First-principles data

According to r2SCAN+rVV10, C13H19NO4 (P21) has a nearest neighbours (H–O) of 0.97 Å, a nearest neighbours (C–H) of 1.08 Å, a nearest neighbours (C–C) of 1.39 Å and a nearest neighbours (C–N) of 1.45 Å. At the r²SCAN level, BaHo4Si5O17 (P21/m) shows a nearest neighbours (Si–O) of 1.61 Å, a nearest neighbours (Ho–O) of 2.19 Å and a nearest neighbours (Ba–O) of 2.68 Å. According to r²SCAN, Zr5FeSb2 (I4/mcm) has a nearest neighbours (Fe–Fe) of 2.76 Å, a nearest neighbours (Zr–Zr) of 2.76 Å, a nearest neighbours (Zr–Fe) of 2.81 Å and a nearest neighbours (Zr–Sb) of 2.91 Å. At the r²SCAN level, Ba2Au3Zn6 (P-62m) shows a nearest neighbours (Zn–Zn) of 2.53 Å, a nearest neighbours (Au–Zn) of 2.66 Å and a nearest neighbours (Ba–Au) of 3.34 Å. At the r2SCAN+rVV10 level, La4SbAs2Te (P2/m) shows a nearest neighbours (La–As) of 3.07 Å, a nearest neighbours (La–Sb) of 3.23 Å and a nearest neighbours (La–Te) of 3.26 Å. According to r²SCAN, V5W5Cr2 (C2/m) has a nearest neighbours (V–W) of 2.58 Å, a nearest neighbours (V–Cr) of 2.59 Å, a nearest neighbours (W–W) of 2.61 Å and a nearest neighbours (W–Cr) of 2.62 Å. According to r2SCAN+rVV10, CsBiSe2 (R3m) has a nearest neighbours (Bi–Se) of 2.97 Å and a nearest neighbours (Cs–Se) of 3.55 Å. At the r²SCAN level, TiRh4Zn3 (P4/mmm) shows a nearest neighbours (Rh–Zn) of 2.60 Å and a nearest neighbours (Ti–Rh) of 2.61 Å. According to r²SCAN, ordered TiMnCoGe0.5Si0.5 (P-4m2) has a nearest neighbours (Co–Si) of 2.46 Å, a nearest neighbours (Ti–Co) of 2.46 Å, a nearest neighbours (Ti–Mn) of 2.46 Å and a nearest neighbours (Mn–Ge) of 2.49 Å. According to r²SCAN, Ni2RhAl3 (P4/mmm) has a nearest neighbours (Ni–Al) of 2.49 Å and a nearest neighbours (Rh–Al) of 2.57 Å. At the r²SCAN level, CuAsF6 (Fm-3m) shows a nearest neighbours (As–F) of 1.78 Å and a nearest neighbours (Cu–F) of 2.11 Å. At the r²SCAN level, BaZnGe3 (I4mm) shows a nearest neighbours (Zn–Ge) of 2.59 Å and a nearest neighbours (Ba–Ge) of 3.45 Å. At the r2SCAN+rVV10 level, CsNaTcO4 (I-4) shows a nearest neighbours (Tc–O) of 1.76 Å, a nearest neighbours (Na–O) of 2.25 Å and a nearest neighbours (Cs–O) of 3.07 Å. At the r²SCAN level, MgIn2 (Cmcm) shows a nearest neighbours (Mg–In) of 3.15 Å. At the r2SCAN+U level, Cs2NiIrO6 (P-3m1) shows a nearest neighbours (Ni–O) of 1.89 Å, a nearest neighbours (Ir–O) of 1.93 Å and a nearest neighbours (Cs–O) of 3.21 Å. At the r2SCAN+U level, K2Cu2OsO6 (R-3m) shows a nearest neighbours (Os–O) of 1.86 Å, a nearest neighbours (Cu–O) of 1.87 Å and a nearest neighbours (K–O) of 2.79 Å. According to r²SCAN, Ho5Ru19P12 (P-62m) has a nearest neighbours (Ru–P) of 2.26 Å, a nearest neighbours (Ho–P) of 2.96 Å and a nearest neighbours (Ho–Ru) of 3.02 Å. According to r²SCAN, Ca2Pd6Ge (C2/m) has a nearest neighbours (Pd–Ge) of 2.44 Å and a nearest neighbours (Ca–Pd) of 2.95 Å. At the r2SCAN+rVV10 level, C2H12ClNNa2O8P2 (P21/m) shows a nearest neighbours (O–H) of 0.97 Å, a nearest neighbours (N–H) of 1.04 Å, a nearest neighbours (C–H) of 1.09 Å, a nearest neighbours (C–N) of 1.50 Å, a nearest neighbours (P–O) of 1.50 Å and a nearest neighbours (H–Cl) of 2.13 Å. According to r2SCAN+rVV10, Sr2Sb3 (P21/c) has a nearest neighbours (Sb–Sb) of 2.89 Å and a nearest neighbours (Sr–Sb) of 3.33 Å. According to r²SCAN, K3AcOs2O9 (P-3m1) has a nearest neighbours (Os–O) of 1.86 Å, a nearest neighbours (Ac–O) of 2.43 Å and a nearest neighbours (K–O) of 2.81 Å. At the r2SCAN+U level, ScPuO5 (C2/c) shows a nearest neighbours (Pu–O) of 1.86 Å and a nearest neighbours (Sc–O) of 2.05 Å. According to r²SCAN, Zr2V4Si3C3 (C2/c) has a nearest neighbours (V–C) of 2.00 Å, a nearest neighbours (Zr–C) of 2.29 Å and a nearest neighbours (Si–Si) of 2.60 Å. According to r²SCAN, KScSiS4 (P21) has a nearest neighbours (Si–S) of 2.09 Å, a nearest neighbours (Sc–S) of 2.61 Å and a nearest neighbours (K–S) of 3.15 Å.